Computed values

Task: estimate the transition-state theory on ωB97M-V//r2SCAN+rVV10 result for the etch step (*Ge)(*Si)(*SiF)SiF + HF(g) → (*Ge)(*Si)SiF2 + *SiHF (HF breaking the Si-Si dimer bond; Ge in place of one of the site's Si neighbours) on silicon (100)-(2×1) with a single fluorine on each dimer atom (1.18 nm^2 surface supercell) (remark: r2SCAN+rVV10 missed its lab check on barriers).
Answer: common logarithm of the reaction frequency per free site in s⁻¹ at 25 °C, gas supplied at 1 Torr -18.1, common logarithm of the reaction frequency per free site in s⁻¹ at 250 °C, gas supplied at 1 Torr -8.9, common logarithm of the reaction frequency per free site in s⁻¹ at 600 °C, gas supplied at 1 Torr -4.0, log10 of the first-order rate constant in s⁻¹ for reaction of the adsorbed reactant at 25 °C -14.9, log10 of the first-order rate constant in s⁻¹ for reaction of the adsorbed reactant at 250 °C -3.1 and log10 of the first-order rate constant in s⁻¹ for reaction of the adsorbed reactant at 600 °C 3.1